TiNi₂Cu [P4/mmm, No. 123] by EAM (force field) (remark: doubtful: it relaxed to a cell whose proportions differ from the given one's by over 8%) → average volume per atom 13.0 A^3/atom
Al₄GaP₃Se₃ [Pmm2, No. 25] by PBEsol → average volume per atom 22.2 A^3/atom
MnGaGe [P4/nmm, No. 129], -1.6% uniaxial strain along [100] by r²SCAN → average volume per atom 15.6 A^3/atom
Rh₂CdLi₃ [Cmmm, No. 65] by PBEsol → average volume per atom 14.2 A^3/atom
Ag₂CdSnSSe₃ [Cm, No. 8] by OFR2 → average volume per atom 26.5 A^3/atom
InSeS [P2₁/c, No. 14] by MS-B86bl → average volume per atom 27.7 A^3/atom
Ru₂CuAg [Pmmm, No. 47] by optB88-vdW → average volume per atom 14.6 A^3/atom
Hg₂Ge₂P₃Sb [C2, No. 5] by PET-MAD-S 1.6 (machine-learned potential) → average volume per atom 24.4 A^3/atom